Calculations on an orthorhombic LaGaO3(100)/cubic BP(110) stack with r2SCAN+rVV10 yield a W_sep of 2.11 J m-2, a shortest distance across the interface of 1.46 Å and a dipole-induced potential shift at the interface of -1.58 eV.